Calculated properties

We ran DFT-r2SCAN on Ni2C (P63/mmc) and found that its formation energy is 0.2 eV/atom. We ran optB86b-vdW on FeB-type TiSi (Pnma) (remark: doubtful: it includes the strain energy of another functional's geometry) and found that its formation energy is -0.8 eV/atom. Measurements on TiSi (Pnma) find a formation enthalpy of -164.6 kJ/mol (298 K). We ran GAM on MoPt₂Pd₂ (C2/m) (remark: doubtful: it includes the strain energy of another functional's geometry) and found that its formation energy is -0.1 eV/atom. When Ti₂Co₄IrPt (P4/mmm) (1/1 superlattice) is calculated with BEEF-vdW, the formation energy is -0.4 eV/atom. We ran RPA@r2SCAN on LiCo₂Si (Fm3̄m) and found that its formation energy is -0.3 eV/atom. When TiCo₂Cu (P4/mmm) is calculated with DFT-PBEsol, the formation energy is -0.2 eV/atom. When YNi₂In (Pmma) is calculated with SevenNet-l3i5 (machine-learned potential), the formation energy is -0.5 eV/atom. When Mo₂NiPt (Pmm2) (3/3 superlattice) is calculated with DFT-PBEsol, the formation energy is -0.2 eV/atom. When TaN (P6₃/mmc) is calculated with DFT-r2SCAN, the formation energy is -1.2 eV/atom. Experiment gives TaN (phase not stated) a formation enthalpy of -58.2 kcal/mol (298 K). We ran DFT-PBEsol on Au2In2Bi (P3m1) and found that its formation energy is 0.0 eV/atom. We ran DFT-HSE06 on CsAuSe₂ (P4/mbm) and found that its formation energy is -0.7 eV/atom. We ran DFT-r2SCAN on Nb₂Co (I4/mcm) and found that its formation energy is -0.1 eV/atom. When Mg₂YLuAu₄Zn₄ (P2/m) (1/1 superlattice) is calculated with DFT-PBEsol, the formation energy is -0.6 eV/atom. We ran DFT-HSE06 on Mo₂CoNi (I4/mmm) (remark: doubtful: it includes the strain energy of another functional's geometry) and found that its formation energy is 0.1 eV/atom. We ran DFT-PBEsol on Ba₂Mg₄CoPt (Amm2) (1/1 superlattice) and found that its formation energy is -0.2 eV/atom. When MnFePt₂Ni₄ (P4̄m2) (1/1 superlattice) is calculated with DFT-PBEsol, the formation energy is -0.1 eV/atom. We ran DFT-r2SCAN on Mo₄IrRhCo₂ (P4/nmm) (2/2 superlattice) and found that its formation energy is 0.0 eV/atom. We ran DFT (LDA) on LiHg₂InS₄ (I4̄) (remark: doubtful: it includes the strain energy of another functional's geometry) and found that its formation energy is -0.6 eV/atom. We ran DFT-HSE06 on Ti₂Rh (C2/m) and found that its formation energy is -0.6 eV/atom. When ordered Mg₀.₅Zn₀.₅CN₂ (R3̄m) (1/1 superlattice) is calculated with PET-OMAD-S (machine-learned potential), the formation energy is -0.4 eV/atom. When Ti₄Co (I4/m) is calculated with DFT-r2SCAN, the formation energy is -0.1 eV/atom. We ran DFT-HSE06 on Pd₃CuAgSb (Pmmm) (1/1 superlattice) and found that its formation energy is -0.4 eV/atom. We ran DFT-HSE06 on Sr₂Mg₂BiSb (I4mm) (1/1 superlattice) (remark: doubtful: it includes the strain energy of another functional's geometry) and found that its formation energy is -0.8 eV/atom. When cubic BaSnO₃ (Pm3̄m) is calculated with DFT-PBEsol, the formation energy is -2.3 eV/atom.